First-principles data

Within r²SCAN+rVV10, WMo2ReSe8 in Pmm2 (ε_biax = +2% in the (010) plane) is found to have a density of states N(E) averaged over approximately E_F ± 0.4 eV of 0.230 states/eV per atom.
Within GGA-PBEsol, MoRe2O9 in P4/mmm is found to have a density of states N(E) averaged over approximately E_F ± 0.4 eV of 0.168 states/eV per atom.
Within optB88-vdW, Sr3TiMoO7 in I4mm (ε_biax = +3% in the (100) plane) is found to have a density of states N(E) averaged over approximately E_F ± 0.4 eV of 0.239 states/eV per atom.
Hg8SSe3Te4 in C2/m was studied in DFT-LDA, where its density of states N(E) averaged over approximately E_F ± 0.4 eV equals 0.464 states/eV per atom.
Within GFN1-xTB (tight binding), NbMoSe2S2 in P-6m2 (remark: doubtful: it relaxed to a cell whose proportions differ from the given one's by over 8%) is found to have a density of states N(E) averaged over approximately E_F ± 0.4 eV of 0.551 states/eV per atom and a relative energy vs. the P3m1 ordering with 40% heteroatomic pairs of -0.335 meV per atom.
Within GGA-PBEsol, Mn2AuIn in P4/mmm is found to have a density of states N(E) averaged over approximately E_F ± 0.4 eV of 0.562 states/eV per atom and a largest local magnetic moment (spin contribution) of 3.414 μB.
Mn5Ga3Al2 in C2/m (spins ferromagnetic) was studied in LDA (VWN), where its density of states N(E) averaged over approximately E_F ± 0.4 eV equals 0.608 states/eV per atom, its spin polarisation near the Fermi level equals -33.10 % and its largest local magnetic moment (spin contribution) equals 2.383 μB.
Within GGA-PBE, MnNi2Si in Fm-3m (remark: doubtful: the average over energy may be far from the value at the Fermi level itself, and can even change the other way) is found to have a density of states N(E) averaged over approximately E_F ± 0.4 eV of 0.641 states/eV per atom.